Simulation summary

A freestanding sheet of SnHfS2Se2 was studied in HSEsol, where its CBM depth below vacuum equals 6.3 eV.

A sheet of WMoS3Se (+2% uniaxial strain in its plane, at right angles to a shortest lattice vector) was studied in HISS (remark: doubtful), where its CBM depth below vacuum equals 4.4 eV.

Within HSE, a freestanding sheet of ZrSnSSe3 (uniaxially strained in-plane by +1%, normal to a shortest lattice vector) is found to have a CBM depth below vacuum of 5.7 eV.

Within r2SCAN+rVV10, a freestanding sheet of CdSn5O6 (ε_biax = -0.8% in plane) (remark: doubtful) is found to have a CBM depth below vacuum of 3.4 eV.

Within HISS, a freestanding sheet of NpSO5 is found to have a CBM depth below vacuum of 4.8 eV.

A sheet of SnS was studied in HSE06@PBE, where its CBM depth below vacuum equals 2.9 eV.

Within HSE, a freestanding sheet of GaB3N2P2 (remark: doubtful) is found to have a CBM depth below vacuum of 3.2 eV.

Within DFT-LDA, a freestanding sheet of ScAlCl6 is found to have a CBM depth below vacuum of 4.5 eV.

Within HLE17, a freestanding sheet of NbSe2Cl2 (uniaxially strained in-plane by -1%, normal to a shortest lattice vector) is found to have a CBM depth below vacuum of 5.4 eV.

A freestanding sheet of In2SeS was studied in LDA+SOC (remark: doubtful), where its CBM depth below vacuum equals 4.8 eV.

Within HSE, a freestanding sheet of CoCrS2Br2 (uniaxially strained by +2% along a shortest lattice vector, transverse dimensions unchanged) is found to have a CBM depth below vacuum of 5.3 eV.

A freestanding sheet of Ge2Bi2S5 was studied in revTPSS, where its CBM depth below vacuum equals 5.2 eV.